DFT results

(001)-oriented monoclinic CaMgO4 surface [P21/c], 10.3 Å film
functional: DFT-PBEsol
E_vac − E_CBM: 1.51 eV